Calculated properties

At the detailed balance with unit sticking on optB88-vdW//rev-vdW-DF2 level, MeCpH adsorbed on Rh(111) (MeCpH: 1-methylcyclopentadiene) (remark: the same calculation in rev-vdW-DF2 missed its lab check on binding energies) shows a desorption rate constant at 200 °C, log10(k/s⁻¹) of -5.5, a desorption rate constant at 300 °C, log10(k/s⁻¹) of -1.3 and a desorption rate constant at 400 °C, log10(k/s⁻¹) of 1.6. According to detailed balance with unit sticking on rev-vdW-DF2, HMe-amd adsorbed on Ir(111) (HMe-amd: N,N'-dimethylacetamidine) (remark: this method missed its lab check on binding energies) has a desorption rate constant at 200 °C, log10(k/s⁻¹) of -2.6, a desorption rate constant at 300 °C, log10(k/s⁻¹) of 1.4 and a desorption rate constant at 400 °C, log10(k/s⁻¹) of 4.2. At the detailed balance with unit sticking on rev-vdW-DF2 level, SiCl2 on Mo(111) (remark: this method missed its lab check on binding energies; some starts fell apart, so it may be short-lived) shows a desorption rate constant at 200 °C, log10(k/s⁻¹) of -18.8, a desorption rate constant at 300 °C, log10(k/s⁻¹) of -12.6 and a desorption rate constant at 400 °C, log10(k/s⁻¹) of -8.3. At the detailed balance with unit sticking on r2SCAN+rVV10//rev-vdW-DF2 level, AlH2(CH3O)* on Al-terminated Al3Ta(110) (remark: the same calculation in rev-vdW-DF2 missed its lab check on binding energies) shows a desorption rate constant at 200 °C, log10(k/s⁻¹) of -11.1, a desorption rate constant at 300 °C, log10(k/s⁻¹) of -6.1 and a desorption rate constant at 400 °C, log10(k/s⁻¹) of -2.6. At the detailed balance with unit sticking on optB88-vdW//rev-vdW-DF2 level, adsorbed SiBr3I on the Si termination of C49-TiSi2(021) (indexed with a < c < b) (remark: the same calculation in rev-vdW-DF2 missed its lab check on binding energies) shows a desorption rate constant at 200 °C, log10(k/s⁻¹) of 10.0, a desorption rate constant at 300 °C, log10(k/s⁻¹) of 11.1 and a desorption rate constant at 400 °C, log10(k/s⁻¹) of 11.9. According to detailed balance with unit sticking on r2SCAN+rVV10//rev-vdW-DF2, SiH3OCH(CH2N(CH3)2)(CH3) adsorbed on a silicon-terminated NiSi2(111) slab (remark: the same calculation in rev-vdW-DF2 missed its lab check on binding energies; some starts fell apart, so it may be short-lived) has a desorption rate constant at 200 °C, log10(k/s⁻¹) of 8.4, a desorption rate constant at 300 °C, log10(k/s⁻¹) of 10.0 and a desorption rate constant at 400 °C, log10(k/s⁻¹) of 11.1. According to detailed balance with unit sticking on optB88-vdW//rev-vdW-DF2, Al(CH3CH(CH2)CH3)2(acac)(ads) on CoAl(110) (Al/Co termination) (acac: acetylacetonate) (remark: the same calculation in rev-vdW-DF2 missed its lab check on binding energies) has a desorption rate constant at 200 °C, log10(k/s⁻¹) of -0.6, a desorption rate constant at 300 °C, log10(k/s⁻¹) of 3.4 and a desorption rate constant at 400 °C, log10(k/s⁻¹) of 6.1. According to detailed balance with unit sticking on r2SCAN+rVV10//rev-vdW-DF2, CH3NCH2 adsorbed on Al/Rh-terminated RhAl(110) (remark: the same calculation in rev-vdW-DF2 missed its lab check on binding energies) has a desorption rate constant at 200 °C, log10(k/s⁻¹) of 3.0, a desorption rate constant at 300 °C, log10(k/s⁻¹) of 5.6 and a desorption rate constant at 400 °C, log10(k/s⁻¹) of 7.4.